Computed values

compound	space group	case	theory	energy difference ΔE with respect to the unstrained lattice [meV atom⁻¹]	uniaxial stress (+ tensile, − compressive) [GPa]
Ta<sub>2</sub>O<sub>5</sub>	Cmmm	+1% uniaxial strain along [010]	PBE	1.028	2.483